Calculated properties

When a neutral Ge monovacancy (site 3 of 7) in ordered Si$_{0.125}$Ge$_{0.875}$ (P3m1) (72-atom host supercell) is calculated with B3LYP, the total magnetic moment per cell is 1.99 Bohr magnetons and the highest spin moment of any atom is 0.103 Bohr magnetons.
When Ta replacing Zr (site 1 of 3) in Zr$_{5}$Al$_{2}$C$_{3}$ (R-3m) (20% Ta doping) is calculated with GGA-PBEsol, the a-axis length is 3.266 Å, the lattice parameter c is 50.77 Å, the avg. dopant–NN distance (6 neighbors) is 2.267 Å and the relative change in volume per atom is -3.368 %.
We ran WC on WIrO4 (Cmmm) and found that its DOS within ~0.2 eV of E$_{F}$ is 0.292 states/eV per atom.
When Hf$_{2}$Zr$_{2}$TiAlN$_{6}$ (C2) is calculated with SevenNet-0 (machine-learned potential), the formation enthalpy is -1.6 eV per atom.